Calculated properties

1. α-cristobalite SiO2(101) surface with 4.9 single silanol groups per nm², band of the O-H stretch of OH bonded to Ta (3 modes per cell) at the reacting site before the step Ta-O-H* + HfCl4 → Ta-O-HfCl3* + HCl (earlier: TaCl5 binds at O-H and loses Cl as HCl, then H2O replaces the grafted group's Cl with OH, releasing HCl (four times)), 1.6 nm² cell: rev-vdW-DF2 (remark: such values missed their lab check in r2SCAN+rVV10) mean harmonic wavenumber weighted by IR intensity 3697 cm^-1